Calculations on oxygen (O) (Cmcm, No. 63) (at p = 1.5 GPa) with r²SCAN+D3(BJ) yield a c lattice constant of 2.982 Å and a calculated density of 2.484 g/cm3. Experimentally, O2 (solid, Pm-3n) at ambient pressure has a density of 1.359 g/cm³ (54.36 K, solid at melting point).
Calculations on CsPb₂F₅ (I4/mmm, No. 139) (uniaxial strain ∥ [100]: +1.6%) with r²SCAN yield a c lattice constant of 13.81 Å, a calculated density of 6.842 g/cm3, an average nearest-neighbor distance of 2.453 Å, a d_min(Pb–first shell) of 2.313 Å, a distance from Pb to its farthest first-shell neighbor of 2.428 Å and a mean transverse strain ε_trans of -0.479 %.
Calculations on Al₅C₃N (P6₃mc, No. 186) (-3% (101̄0) biaxial strain) with r²SCAN yield a c lattice constant of 21.03 Å, a calculated density of 3.161 g/cm3, an average nearest-neighbor distance of 1.889 Å, a d_min(Al–first shell) of 1.807 Å, a distance from Al to its farthest first-shell neighbor of 2.064 Å and a strain perpendicular to the (101̄0) plane of 1.662 %. Experiment gives unstrained Al5C3N (P63mc) a = 3.281, c = 21.67 Å (X-ray diffraction) and a density of 3.039 g/cm³ (X-ray density, X-ray diffraction).
With r²SCAN, we obtain for CaSr3S4 (P4/mmm) (-1.5% biaxial strain in the (100) plane) a c lattice constant of 11.73 Å, a calculated density of 3.442 g/cm3, an average nearest-neighbor distance of 2.900 Å, a d_min(Sr–first shell) of 2.894 Å, a distance from Sr to its farthest first-shell neighbor of 3.011 Å and a strain perpendicular to the (100) plane of 0.960 %.
Calculations on HOF (P2₁2₁2₁, No. 19) (at p = 4 GPa) with HSE06+D3 (remark: doubtful: two programs disagree under rVV10) yield a c lattice constant of 5.499 Å and a ΔV/V_0 of -17.75 %.
Calculations on H₃OCl (R3m, No. 160) with HSE06+D3 (remark: doubtful: two programs disagree under rVV10) yield a c lattice constant of 8.649 Å.
With r²SCAN, we obtain for CaCuNiGa₂ (I4̄m2, No. 119) (remark: doubtful: two programs disagree under PBEsol) a c lattice constant of 9.893 Å.
With r²SCAN+D3(BJ), we obtain for monoclinic indium(II) selenide (remark: doubtful: two programs disagree under rev-vdW-DF2) a c lattice constant of 4.761 Å.